First-principles data

SG4 run on Sr4Ca2SSe3Te2 (C2/m) finished: energy of mixing from Ca6SSe3Te2 and Sr6SSe3Te2 in the C2/m structure = 29.77 meV/atom